Task: estimate the RPBE//rev-vdW-DF2 result for CH3 adsorbed on Ru(10-15) precovered with 8.9 CO per nm² (1.35 nm² cell) (remark: the same calculation in rev-vdW-DF2 missed its lab check on clean surfaces; the layer rearranges into a higher form than its reference, and a lower one may exist; the search may have missed a lower arrangement of the layer).
Answer: binding energy to the surface (negative if bound) -0.73 eV and change in E_ads with respect to the pristine surface (positive = less strongly bound) 1.39 eV

Task: estimate the RPBE//rev-vdW-DF2 result for Ni(iPr-amd)2 adsorbed on Al/Ni-terminated NiAl(110) precovered with 2.4 CH3 per nm² (1.64 nm² cell, iPr-amd: N,N'-diisopropylacetamidinate) (remark: the same calculation in rev-vdW-DF2 missed its lab check on clean surfaces).
Answer: binding energy to the surface (negative if bound) 1.13 eV

Q: What does optB88-vdW//rev-vdW-DF2 give for Al(CH3)2Cl adsorbed on Al-terminated Al3Ti(110) precovered with 17.9 Ti per nm² (1.4 nm² cell) (remark: the same calculation in rev-vdW-DF2 missed its lab check on clean surfaces; the program warned about an electronic state; an adsorbate has partly split; an adsorbed state may be short-lived; it may split as it lands)?
A: The binding energy to the surface (negative if bound) is -3.70 eV.

Q: What does vdW-DF2 give for DMAI adsorbed on bare Cu(100) (adsorbed as the whole molecule, 0.99 per square nanometre) (remark: the same calculation in r2SCAN+rVV10 missed its lab check; counts from the monomer, though the vapour can be largely dimers)?
A: The ΔE_ads (negative means binding) is -0.80 eV.

Task: estimate the r2SCAN+rVV10 result for ZrCl4 adsorbed on the clean TaC(100) surface (adsorbed as the whole molecule, 0.78 per square nanometre) (remark: this method missed its lab check).
Answer: ΔE_ads (negative means binding) -4.28 eV

Task: estimate the HSE06-D3//r2SCAN+rVV10 result for aniline adsorbed on bare diamond(100), with symmetric dimers (2×1) (adsorbed as the whole molecule, 0.99 per square nanometre) (remark: the same calculation in r2SCAN+rVV10 missed its lab check).
Answer: ΔE_ads (negative means binding) -6.28 eV

Task: estimate the HSE06-D3//r2SCAN+rVV10 result for SiMe2(NMe2)2 adsorbed on hydroxylated bixbyite In2O3(111), with 3.4 bridging OH per nm² (adsorbed as the whole molecule, 0.56 per square nanometre) (remark: not checked against measurements).
Answer: ΔE_ads (negative means binding) -1.19 eV

Task: estimate the optB88-vdW//rev-vdW-DF2 result for Co(CO)4 adsorbed on (110)-oriented, Al/Co-terminated CoAl after prior adsorption of 4.4 CH3 per nm² (0.91 nm² surface supercell) (remark: the same calculation in rev-vdW-DF2 missed its lab check on clean surfaces; the layer rearranges into a higher form than its reference, and a lower one may exist; a pose with a barely broken bond is lower; an adsorbed state may be short-lived; it may split as it lands).
Answer: binding energy to the surface (negative if bound) -3.33 eV and change in E_ads with respect to the pristine surface (positive = less strongly bound) 0.45 eV